DFT results

With WC, we obtain for BaAu2 intermetallic (Imma) (with the lattice vectors of BaHg2) an electronic density of states near the Fermi level (within about 0.4 eV) of 0.340 states/eV per atom.
Calculations on Ti2ZrHfSe2Te6 (Pm) with rev-vdW-DF2 yield an electronic density of states near the Fermi level (within about 0.4 eV) of 0.441 states/eV per atom.